Calculated properties

Calculations on the Cl_{O}–Be_{Ga} center in beta-Ga₂O₃ (charge 0, on the Ga site with 4 O at 1.84 to 1.87 Å and the O site with 3 Ga at 1.84 to 1.94 Å, atom: O with 1 Be at 1.63 Å and 3 Ga at 2.04 to 2.06 Å, 1.6 Å from the defect) with PBEsol ΔSCF on r2SCAN geometries (remark: such values missed their lab check) yield an O 1s binding energy shift with respect to the corresponding site in the pristine bulk of -0.36 eV and an O 1s core-level binding energy shift relative to the average over O sites in the perfect crystal of -0.25 eV.